* Si2CN4 in Aea2, tin on the silicon site: r2SCAN (remark: this charge state isn't settled) nearest-neighbour Sn–N distance, charge state +1 1.98 Å, distance of the Sn atom from the lattice site, charge +1 0.16 Å